scalar-relativistic MP2 gives an isolated pair of neutral Tc and Sn atoms (lowest electronic state found, relative to the separate atoms) (remark: not checked against measurements; less sure, as one determinant describes the pair poorly) an interatomic potential energy U(r) at r = 1.4 Å of 44.64 eV and an interatomic potential energy U(r) at r = 2 Å of 0.999 eV.

scalar-relativistic PBE0 gives the antimony–osmium neutral-atom pair in isolation (lowest state found, E(AB) − E(A) − E(B)) (remark: not checked against measurements; lacks spin-orbit coupling, which matters here) an interatomic potential energy U(r) at r = 1.1 Å of 195.6 eV, an interatomic potential energy U(r) at r = 1.2 Å of 126.8 eV, an interatomic potential energy U(r) at r = 1.3 Å of 82.58 eV, an interatomic potential energy U(r) at r = 1.4 Å of 53.07 eV, an interatomic potential energy U(r) at r = 1.5 Å of 33.95 eV and an interatomic potential energy U(r) at r = 1.6 Å of 20.72 eV.

scalar-relativistic r2SCAN predicts that an isolated pair of neutral Mg and Ag atoms (lowest electronic state found, relative to the separate atoms) (remark: not checked against measurements) has an interatomic potential energy U(r) at r = 1.1 Å of 62.34 eV, an interatomic potential energy U(r) at r = 1.2 Å of 39.49 eV, an interatomic potential energy U(r) at r = 1.3 Å of 25.22 eV, an interatomic potential energy U(r) at r = 1.4 Å of 16.19 eV, an interatomic potential energy U(r) at r = 1.5 Å of 10.37 eV and an interatomic potential energy U(r) at r = 1.6 Å of 6.550 eV.

scalar-relativistic Hartree-Fock predicts that the vanadium–tungsten neutral-atom pair in isolation (lowest state found, E(AB) − E(A) − E(B)) (remark: not checked against measurements) has an interatomic potential energy U(r) at r = 0.3 Å of 9479.3 eV, an interatomic potential energy U(r) at r = 0.35 Å of 6320.0 eV, an interatomic potential energy U(r) at r = 0.4 Å of 4304.9 eV, an interatomic potential energy U(r) at r = 0.45 Å of 2999.9 eV, an interatomic potential energy U(r) at r = 0.5 Å of 2144.9 eV and an interatomic potential energy U(r) at r = 0.6 Å of 1168.0 eV.